orthorhombic perovskite cadmium hafnate by DD-RSH-CAM with spin-orbit coupling => calculated bandgap 5.0 eV
In₂Te (space group P-3m1, trigonal) by HSE06+D3 => calculated bandgap 0.0 eV
YSb₃Te₆ (space group R3m, rhombohedral) by HSE06 => calculated bandgap 0.7 eV
Zr₂Sr₃O₇ (space group I4/mmm, tetragonal) by DD-RSH-CAM with spin-orbit coupling => calculated bandgap 6.1 eV
Ag₂SiP₂ (space group I-42d, tetragonal) by HSE06 => calculated bandgap 0.7 eV
Ta₂Ba₃O₇ (space group I4/mmm, tetragonal) by HSE06 => calculated bandgap 0.0 eV
CeHf3O8 (space group P1) by HSE06 => calculated bandgap 3.7 eV
PbLa₂O (space group P4/nmm, tetragonal) by HSE06 => calculated bandgap 0.0 eV